rutile SnO₂ (P4₂/mnm), interstitial oxygen (Oᵢ), spin-polarized, total moment 1 μB at charge state +1 and 0 μB at charge state 0 / DD-r2SCAN (remark: such values missed their lab check) / emission linewidth at 0 K for electron capture by the +1 charge state 0.56 eV
interstitial H near the interface of nitrided SiO2 on Si0.75Ge0.25(110) strained to Si, z = 5.1 Å into a-SiO₂ (z = 0 at interface 2), nearest bonded atoms 1 O at q = +1 and 1 Si at q = -1 / hybrid DFT (HSE06) (remark: one site in one model; its depth differs with its charge; this method missed its lab check) / (+1/-1) charge transition level above the VBM of Si₀.₇₅Ge₀.₂₅ 0.51 eV / energy from the +1/-1 defect transition level up to the Si₀.₇₅Ge₀.₂₅ CBM 0.38 eV / Fermi level above the amorphous SiO₂ VBM at which charge states +1 and -1 have equal formation energy 4.35 eV / separation between the amorphous SiO₂ conduction-band edge and the +1/-1 trap level, E_C − E_t 3.12 eV
the reaction CH3OH* → CH2OH* + H* on Ru(0001) precovered with 5.9 CH3 per nm², 1.02 nm² cell / rev-vdW-DF2 / length of the breaking C-H bond in the transition state 1.44 Å / abs(ν_imag) at the TS, rigid slab 820 cm^-1 / total net Bader charge of the adsorbed species in the TS geometry -0.12 e / ZPE(TS) − ZPE(reactant state) -0.14 eV
gas-phase WF₆ + In(CH₃)₃ ligand-exchange product complex before dissociation into W(CH₃)F₅ and In(CH₃)₂F, singlet spin state / ωB97X-D3(BJ) / S − ΣS(free reactants) at 298 K, 1 bar -173.3 J/(mol K) / fluorine–indium interatomic distance for the additional bond joining the reactants 2.22 Å / Mayer bond order of the additional F–In bond between the two reactants 0.23 / total Hirshfeld charge of the reactant 1 fragment -0.35 e
migration of carbon in the plane of the coincidence interface between Ir(111) and the Ti-terminated (111) face of TiN, commensurate 16:13 interface supercell, rotated 13.9°, TiN strained 0.8%/0.8% / DFT (r2SCAN) (remark: this method missed its lab check; an idealized interface; metastable, as the host can rebuild around the defect) / activation energy for diffusion along [1̄01] (including any defect formation energy) 2.74 eV / activation energy for diffusion along [12̄1] (including any defect formation energy) 2.74 eV / activation energy difference relative to bulk diffusion, along the easiest direction 1.19 eV / ΔQ + E_seg for the direction of lowest activation energy, with ΔQ = Q_gb − Q_bulk -1.04 eV
the gas-phase silylation Ni(CH2CHCH2)Cp + Si2Cl6 → Ni(SiCl3)Cp + SiCl3CH2CHCH2 / transition-state theory with Eckart tunneling on ωB97M-V//ωB97X-D3(BJ) (remark: not checked against measurements; needs a change of spin, so may be far slower; another path, which needs no crossing of spins, may set the rate; a far lower saddle may exist) / log10 k_HPL (triplet pathway, T = 100 °C, k in cm³/molecule/s) -26.5 / log10 k_HPL (triplet pathway, T = 200 °C, k in cm³/molecule/s) -24.0 / log10 k_HPL (triplet pathway, T = 300 °C, k in cm³/molecule/s) -22.4 / log10 k_HPL (triplet pathway, T = 400 °C, k in cm³/molecule/s) -21.3
model 3 of an O vacancy near the interface of SiO₂ on polar 4H-SiC faces, in a-SiO₂ 5.3 Å from interface 1, the Si-face 4H-SiC(0001)/a-SiO₂ interface, site bound to 2 Si / TASK (remark: one site in one model; one charge is only metastable; the same calculation in HSE06 missed its lab check) / thermodynamic charge-state transition energy (+1/0) measured from the valence band top of 4H-SiC -0.36 eV
Al₂SiO₅/GaN(0001), Ga atom (bonded to 3 N at 1.91 to 1.93 Å and 1 S at 2.23 Å; bonded to the added S; 1.7 Å into the GaN from the interface at the N face (000-1) of GaN) at an N dangling bond (backed by three Ga) with S in place of the N (charge +1; spin moment 1 μB; 0.6 Å into the GaN from the interface at the N face (000-1) of GaN) in a stack / r2SCAN ΔSCF on HSE06 geometries (remark: atoms' shifts narrowly missed their lab check; one small model of the interface; the mean of any spin-split line; its carriers may lie in a trap of the stack's own) / Ga 2p core-level shift relative to the same atom in the defect-free structure 0.48 eV
gas-phase reaction Ru(chd)(CO)2 + SiH3NHSiH3 → RuH(N(SiH3)2)(chd)(CO)2, second reactant: a molecular model of an imide bridge; surface modeled: silicon nitride; chd: 1,3-cyclohexadiene / PW6B95-D3(BJ)//ωB97X-D3(BJ) (remark: not checked against measurements; the new group bends back onto the metal, which a surface may not allow; a species has a lower, rearranged form; an atom bridges the metal and another atom in the product) / ΔH_rxn at 298 K -19.8 kJ/mol
θ-TaN(0001) terminated by a full layer of NH at the sites of the next N layer, reaction N-H* + InMe3 → N-InMe2* + CH4 (first ligand exchange), 0.89 nm² simulation cell / r2SCAN+rVV10 (remark: a structure isn't fully relaxed; its electronic state is in doubt) / zero-point energy correction to the activation energy from the adsorbed state -0.14 eV / ZPE correction to the apparent activation barrier, measured from the separated reactants -0.11 eV
gallium and vanadium co-doped ZrO₂, monoclinic P21/c polymorph, 9.38% and 9.38% of cation sites respectively, fully relaxed, single Zr₂₆Ga₃V₃O₆₄ SQS / hybrid DFT (HSE06) (remark: not checked against measurements) / tr(ε_∞)/3 4.62
amorphous InGaZnO₄ surface model (OH coverage = 6.9 nm⁻²), band of the Ga-O stretch of OH bonded to Ga and Mo (one mode per cell) at the reacting site before the step O-H* + O-MoO2Cl* → (O)2MoO2* + HCl (earlier: MoO2Cl2 binds at O-H and loses Cl as HCl), slab model with a cell area of 1.2 nm² / r2SCAN+rVV10 (remark: such values missed their lab check in r2SCAN+rVV10; one small patch, and a learned potential made the glass) / ν̃_harm 587 cm^-1 / harmonic band position after H → D exchange 558 cm^-1
amorphous In-Ga-Zn oxide (In:Ga:Zn = 2:1:2), O atom (neighbours Ga at 1.84 Å (which has 4 O), Zn at 1.99 Å (3 O), In at 2.14 Å (5 O); 2.62 Å from the defect) at an O vacancy with one H 2.3 Å away (charge -1; as H on metal; the missing O was bonded to 2 In and 1 Zn; the metals nearest to the vacant site are In at 1.6 Å, In at 1.8 Å, Zn at 2.3 Å, Zn at 2.8 Å and Zn at 3.3 Å) / DFT (r2SCAN) (remark: such values missed their lab check; a learned potential made the glass; metals trap two of the electrons, and in HSE06 such forms are almost never as stable as charge +1) / ¹⁷O NMR quadrupolar coupling parameter C_Q 4.71 MHz / asymmetry η_Q of the quadrupole coupling tensor 0.78
perovskite-phase SrTiO₃ with Ba occupying 1 of the Sr sites and Zr occupying 1 of the Ti sites in 8 formula units, one quasi-random cell, stress-free, space group R3, pseudocubic axes a ≤ b ≤ c, single domain at 0 K and fixed strain / DFT (PBEsol) (remark: the same calculation in r2SCAN+rVV10 missed its lab check; seems to include a switch that may be irreversible; the cell is polar, so this may be a frozen ferroelectric's response; omits the quantum motion that keeps real SrTiO3 non-polar) / secant permittivity along c between ±1 MV/cm 240 / polarization change ΔP from 0 to 1 MV/cm along the stiffer of the ±c directions 5.78 μC/cm² / capacitive energy density on charging to 1 MV/cm along +c or −c, whichever is dielectrically stiffer 2.68 J/cm³ / polarization change ΔP from 0 to 1 MV/cm along the softer of the ±c directions 36.63 μC/cm² / electrostatic energy density stored under a field of 1 MV/cm applied in the softer sense of the c axis 9.57 J/cm³
wurtzite AlN (P63mc), S on N's site next to S on N's site, charge -1, spin 1/2, about Cs symmetry, nucleus: Al with 4 N at 1.86 to 1.89 Å, 4.96 Å from the atom with the most spin, mean of 2 alike / r2SCAN on HSE06 geometries (remark: the isotropic part lacks core polarization) / isotropic component of the aluminum-27 hyperfine interaction 34.4 MHz / ²⁷Al anisotropic hyperfine constant b (A∥ = a + 2b) 1.50 MHz
amorphous CaMgSi₂O₆ network, reaction Ca-O + NH3 → Ca-NH2 + H-O of one molecule with one Ca-O bond, one selected 2.31 Å bond with a low TS and a low product, the attacked Ca bonded to 6 O, the leaving O bonded to 1 Si and 2 Ca at 108° and 132° to the bond / PBE0-D3(BJ) on r2SCAN+rVV10 geometries (remark: a learned potential made the glass) / theoretical zone-centre energy gap of the cell prior to the molecule's arrival 6.39 eV / theoretical Γ-point band gap of the supercell in the pre-reaction complex 6.43 eV
an extra Ti atom in hydrogenated amorphous silicon carbonitride (SiCN:H) with 21% H, charge +1, Fermi level at mid-gap, mean over cells' lowest sites / HSE06 on r2SCAN geometries (remark: not checked against measurements; the glass is a bond-switching model; the guest binds to a flaw of the glass in some cells) / solution energy (atomic Ti reference) -5.94 eV
Ta₃N₅ (Cmcm), iron interstitial (Feᵢ) / hybrid DFT (HSE06) (remark: a lower state may be missing; a charge may not be stable; a further charge may be stable; this method missed its lab check) / q_max (stable charge states) 4 e
SiO₂ (amorphous, free surface OH: 1.4 nm⁻²), etch step (*O)2Si(OH)2 + H2O(g) → (*O)Si(OH)3 + *OH (H2O breaking the Si-O back bond, with a neighbouring group of the surface as the proton's relay; once the site has reacted with 1 H2O), Si center with Si-O distances of 1.61, 1.63, 1.63 and 1.64 Å before reaction, 1.63 Å bond cleaved, 1.45 nm² simulation cell / HSE06-D3(BJ)//r2SCAN+rVV10 (remark: not checked against measurements; one patch of a glass that a learned potential made; one site of one small amorphous model; the surface is metastable, as it has a lower form) / reactant adsorption energy (negative if bound) -0.66 eV / ΔE_rxn (separated reactants → product, best site found) -0.67 eV
Si-doped Pbcn Hf₀.₇₅Zr₀.₂₅O₂ (3.12 cat.% Si), fully relaxed, single Hf₂₃Zr₈SiO₆₄ SQS / r2SCAN+rVV10 (remark: not checked against measurements) / shortest edge length of the pseudo-cubic unit cell 4.912 Å / intermediate pseudocubic lattice parameter 5.173 Å / longest edge of the pseudocubic cell 5.661 Å
wurtzite GaN (P63mc), Fe on Ga's site next to S on N's site, charge +1, spin 5/2, about C3v symmetry, nucleus: Ga with 3 N at 1.91 Å and 1 S at 2.26 Å, 3.75 Å from the atom with the most spin, mean of 3 alike / r2SCAN on HSE06 geometries (remark: the isotropic part lacks core polarization; in a test radical the isotropic part was over 25% off the all-electron value) / Fermi contact term for ⁶⁹Ga -2.48 MHz / dipolar hyperfine coupling T(⁶⁹Ga) (A∥ = A_iso + 2T) 0.63 MHz
TaB2 (P6/mmm), Si on Ta's site / optB86b-vdW on r2SCAN geometries (remark: not checked against measurements) / dissolution energy of Si with elemental bulk Si and Ta as reference states 4.22 eV
adjacent substitutional rhenium (on the molybdenum site) and oxygen (on the tellurium site) in free-standing monolayer 2H-MoTe₂ / hybrid DFT (HSE06) (remark: the spin is unsure; may be a broken-symmetry spin state; such sites, shapes and spins missed their lab check) / spin magnetic moment per supercell, charge state -1 0.0 μ_B
cleavage of the Si–Ge bond by aqueous F⁻ in the Si(OH)₃-Ge(SiH₃)₃ cluster model of SiGe, 3 additional explicit water molecules, 1 M etchant, associative mechanism / r2SCAN-D4/SMD//B3LYP-D4 (remark: this method missed its lab check; ωB97M-V's barriers for Ge and SiGe are far above those from measured etch rates) / free energy of activation ΔG_act (25 °C, max. rise from reactants or any prior minimum) 36.1 kJ/mol / lg(k/s⁻¹) per bond from Eyring theory at 25 °C and c(etchant) = 1 mol/L 6.5
CoSi₂ (Fm3̄m), randomly placed F atoms on Co sites, concentration 17% on the cobalt sublattice, 5.8 per 100 sites overall / DFT (PBEsol) (remark: many defects may have changed form on relaxing; not fully relaxed) / RMS atomic displacement from lattice sites 0.31 Å / largest principal strain against the perfect crystal at equal volume, in any cell, uncertain by up to 2 points 0.8 %
hydroxylated hexagonal La₂O₃(0001) surface at a coverage of 10.0 OH nm⁻², surface O atom (bonded to O and 3 La; 2.7 Å below the adsorbate-free surface's top heavy atom) beside reacted F2 (split into 2 × F (on La)), adsorbed at an areal density of 0.83/nm² / r2SCAN on r2SCAN+rVV10 geometries (remark: one of several forms of this termination; the surface is metastable, as it has a lower form; other products may be lower) / ground-state partial charge on O from Bader analysis -0.72 e
TiSi (Pnma), Au migration by the vacancy mechanism, on Ti's site, paired with a vacancy of Ti, axes b < c < a / DFT (r2SCAN) (remark: not checked against measurements) / binding energy of the solute–vacancy pair (positive values mean binding) 0.58 eV
a-GaZnO (Ga:Zn = 1:5), Zn atom (bonded to 4 O; 3.47 Å from the defect) at an O vacancy holding two H (charge 0; as two H on metals; the missing O was bonded to 1 Ga and 3 Zn; nearest metals Ga at 1.6 Å, Zn at 2.1 Å, Zn at 2.2 Å, Zn at 3.0 Å and Zn at 3.5 Å) / HSE06 on r2SCAN geometries (remark: such values missed their lab check; a learned potential made the glass; includes a lasting rearrangement of the glass; the sign means little, as η is near 1) / C_Q(⁶⁷Zn) 9.6 MHz
the reaction SiH3Cl* → SiH3* + Cl* on Ni-terminated δ-Ni2Si(100) (axes b < a < c) precovered with 5.7 Cl per nm², 1.05 nm² cell / harmonic transition-state theory on RPBE//rev-vdW-DF2 (remark: the layer rearranges into a higher form than its reference, and a lower one may exist; the barrier may be too high, as the path starts above the reactants' lowest state) / log₁₀ of the forward rate constant k_f (s⁻¹) at 200 °C 6.5 / log₁₀ of the forward rate constant k_f (s⁻¹) at 300 °C 7.5 / log₁₀ of the forward rate constant k_f (s⁻¹) at 400 °C 8.3
H_i near the HfO₂/GaAs(001) interface with Ga termination, 0.1 Å into the amorphous HfO2 from interface 2, the lower cation-terminated (001) face of GaAs against HfO2, bonded to 1 O at charge +1, bonded to 1 Ga + 1 Hf at charge -1 / DFT (r2SCAN) (remark: one site in one model; one charge is only metastable; the H stays a proton, with its electrons on the stack's own atoms; the same calculation in HSE06 missed its lab check) / (+1/0) charge transition level above the VBM of GaAs 1.20 eV
otherwise H-terminated Si(001)-2×1, band of the Si-Ge stretch of GeH3 bonded to Si (mixed with the motion of the slab's own bonds; one mode per cell) at the reacting site after the step Ge2H6(g) → GeH3* + GeH3* (at the two atoms of one dimer (bare Si and bare Sn)), slab model with a cell area of 2.4 nm² / r2SCAN+rVV10 (remark: the product may have lower forms; less sure, as it couples to atoms that were held) / relative weight of the specified vibration in the band 54 %
WSe2, recoiling Se atom, 2H polytype, bonded to 3 W, 150-atom cell at 0 K, at r2SCAN+rVV10's lattice, kicked along [-1 0.24 0.76 0.03], 38° from pointing at a bonded neighbour, on a line that passes 1.0 Å from the Se atom 3.1 Å ahead, one trajectory after a recoil of 27.1 eV / r2SCAN molecular dynamics / number of Se lattice sites left unoccupied 1 / number of W lattice sites left unoccupied 0.00 / final count of defect atoms (interstitials + shifted atoms + antisites) 1 / N_repl (same-species replacements) 0.00 / final PKA displacement 7.6 Å